PdAgAsO6 (space group P-31c, no. 163) was studied in DFT (r2SCAN), where its magnetic moment equals 0.0 μ_B/atom. Within r2SCAN+U, GaCr2VO6 (space group R3) is found to have a density of states effective mass for electrons of 18 m₀, a 300 K effective density of conduction-band states NC of 1.9e+21 cm⁻³, a gap to the next-higher conduction band in the same spin channel of 0.71 eV, a valence-band density-of-states effective mass of 33 m₀, a NV (300 K) of 4.7e+21 cm⁻³ and an energy separation to the next valence band of the same spin of 0.00 eV. AlPd4MgLi2 (space group R-3m, no. 166) was studied in DFT (r2SCAN), where its ε′(633 nm) equals -9.8 and its ε2 at 633 nm equals 13. Within DFT (r2SCAN), NpCr2Li3S6 (space group C2/m, no. 12) is found to have a me*[010] of 1.5 m₀, an electron m* at 5° relative to the a axis of 1.5 m₀ and an electron mass 5° off the ab-plane normal of 6.9 m₀. SnTiSe2 (space group R-3m, no. 166) was studied in DFT (r2SCAN), where its ε′(633 nm) equals -0.95 and its ε2 at 633 nm equals 13. Within DFT (r2SCAN), MgIr2Ga2 (space group P4/mbm) is found to have a formation energy per atom of -0.5 eV/atom. LaMgIrGe2 (space group I-4m2) was studied in DFT (r2SCAN), where its plasma frequency ωp equals 3.31 eV, its √⟨v_F²⟩ equals 4.68 ×10⁵ m/s, its ρ·λ equals 22.0 ×10⁻¹⁶ Ω m², its minimum unscreened plasma frequency equals 3.29 eV, its ωp,max equals 3.34 eV and its ρ0λ along the best axis equals 21.3 ×10⁻¹⁶ Ω m². Within DFT (r2SCAN), CoGeS (space group P21/c, no. 14) is found to have a bulk modulus of 139 GPa. Pd8Ga2Ge (space group C2/m) was studied in DFT (r2SCAN), where its DOS at the Fermi level equals 0.34 per eV per atom. K3Tl2S4 (space group C2/c) was studied in r2SCAN+rVV10, where its ⟨q_Bader⟩(K) equals 0.82 e, its ⟨q_Bader⟩(Tl) equals 0.76 e and its ⟨q_Bader⟩(S) equals -0.99 e. Within DFT (r2SCAN), AlAg2Sc6 (space group Immm, no. 71) is found to have a DOS at the Fermi level of 0.81 per eV per atom. Ca2MgSe3 (space group Immm) was studied in DFT (r2SCAN), where its CBM effective mass equals 0.43 m₀. Within r2SCAN+rVV10, plutonium(V) fluoride (space group I4/m, no. 87) is found to have a magnetic moment of 0.0 μ_B/atom. Within DFT (r2SCAN), Ni2SrSi (space group Pmmn, no. 59) is found to have a formation energy per atom of -0.5 eV/atom. Within DFT (r2SCAN), ZrSc2YO (space group P4/mmm, no. 123) is found to have a Vzz(Zr) of -11.3 ×10²¹ V/m², an EFG asymmetry parameter η at the Zr site of 0.11, an absolute value of eQV_zz/h at the zirconium nucleus of 48.2 MHz, a position of the highest-frequency peak in the zirconium NQR spectrum of 14.4 MHz, a Vzz(O) of 0.70 ×10²¹ V/m² and an EFG asymmetry parameter η at the O site of 0.25. Within r2SCAN shifted to the HSE06 gap, BaTiAs2O8 (space group C2/m, no. 12) is found to have a zero-frequency electronic refractive index of 1.83, a high-frequency dielectric constant ε∞ of 3.35, a refractive index n (λ = 589 nm) of 1.87, a long-wavelength Δn of 0.044, a birefringence Δn at 589 nm of 0.049 and a reciprocal dispersive power of 31. Within DFT (r2SCAN), Sn3Ag2La2 (space group Cmcm, no. 63) is found to have an imaginary dielectric function ε2 (interband only) at 0.5 eV of 37, an imaginary dielectric function ε2 (interband only) at 0.75 eV of 27, an imaginary dielectric function ε2 (interband only) at 1 eV of 19, an imaginary dielectric function ε2 (interband only) at 1.25 eV of 20, an imaginary dielectric function ε2 (interband only) at 1.5 eV of 23 and an imaginary dielectric function ε2 (interband only) at 2 eV of 21. Within DFT (r2SCAN), Ir2TiCaGe (space group I-4m2, no. 119) is found to have a plasma frequency ωp of 3.53 eV, a √⟨v_F²⟩ of 3.64 ×10⁵ m/s, a ρ·λ of 15.3 ×10⁻¹⁶ Ω m², a minimum unscreened plasma frequency of 3.50 eV, an ωp,max of 3.57 eV and a ρ0λ along the best axis of 15.2 ×10⁻¹⁶ Ω m². Within r2SCAN+rVV10 shifted to the HSE06 gap, C12H20CoN6O8S2 (space group C2/m, no. 12) is found to have a zero-frequency electronic refractive index of 1.76, a high-frequency dielectric constant ε∞ of 3.11, a refractive index n (λ = 589 nm) of 1.82, a long-wavelength Δn of 0.563, a birefringence Δn at 589 nm of 0.652 and a photon energy hν at the 1 per micron onset of direct absorption of 3.62 eV. Within r2SCAN shifted to the HSE06 gap, GaNa2F5 (space group Cmcm, no. 63) is found to have a zero-frequency electronic refractive index of 1.33, a high-frequency dielectric constant ε∞ of 1.78, a refractive index n (λ = 589 nm) of 1.34, a long-wavelength Δn of 0.007, a birefringence Δn at 589 nm of 0.007 and a reciprocal dispersive power of 97. In5CsTe8 (space group C2/m, no. 12) was studied in r2SCAN+rVV10, where its ⟨q_Bader⟩(Cs) equals 0.79 e, its ⟨q_Bader⟩(In) equals 0.88 e and its ⟨q_Bader⟩(Te) equals -0.65 e. Within DFT (r2SCAN), Mn4MoZr (space group F-43m, no. 216) is found to have a Zr 4d partial density of states at the Fermi level per eV per Zr atom of 0.65, a Mo 4d partial density of states at the Fermi level per eV per Mo atom of 0.82 and a Mn 3d partial density of states at the Fermi level per eV per Mn atom of 0.41. SrIr6In6 (space group Immm) was studied in DFT (r2SCAN), where its Vzz(Sr) equals -0.82 ×10²¹ V/m², its EFG asymmetry parameter η at the Sr site equals 0.87, its absolute value of eQV_zz/h at the strontium nucleus equals 6.08 MHz and its position of the highest-frequency peak in the strontium NQR spectrum equals 0.949 MHz. Ba2Pt6SnSi (space group C2/m) was studied in DFT (r2SCAN), where its Sn 5p orbital occupancy per atom equals 2.9, its barycentre of the filled part of the Sn 5p band referenced to the Fermi energy equals -3.59 eV, its Si 3p orbital occupancy per atom equals 2.9 and its barycentre of the filled part of the Si 3p band referenced to the Fermi energy equals -4.23 eV.